- CdSe (110) (F-43m)/CdS (110) (F-43m): r2SCAN+rVV10 shortest distance across 2.53 Å, interface dipole 0.00 eV
- NbAs (001) (I41md)/NaMgF3 (101) (Pnma): r2SCAN+rVV10 shortest distance across 3.00 Å, interface dipole 0.11 eV
- SiC (100) (F-43m)/OsP2 (101) (Pnnm): r2SCAN+rVV10 shortest distance across 1.77 Å
- TiTc (100) (Pm-3m)/B4C (010) (Cm): r2SCAN+rVV10 shortest distance across 2.07 Å, interface dipole -0.52 eV
- Ba2NF (10-14) (R-3m)/AlInP2 (001) (P-4m2) [zincblende (100)]: r2SCAN+rVV10 shortest distance across 1.81 Å
- Au (111) (Fm-3m)/ZnS (111)A (F-43m): r2SCAN+rVV10 shortest distance across 2.66 Å, interface dipole 0.67 eV
- NbP (001) (I41md)/Sr2ZnN2 (001) (I4/mmm): r2SCAN+rVV10 shortest distance across 3.07 Å, interface dipole 2.73 eV
- ZnGeO3 (0001) (R-3)/C (111) (Fd-3m): r2SCAN+rVV10 shortest distance across 2.45 Å
- NbSe3 (001) (P21/m)/GeAsSe (001) (Pnna): r2SCAN+rVV10 shortest distance across 3.35 Å, interface dipole 0.13 eV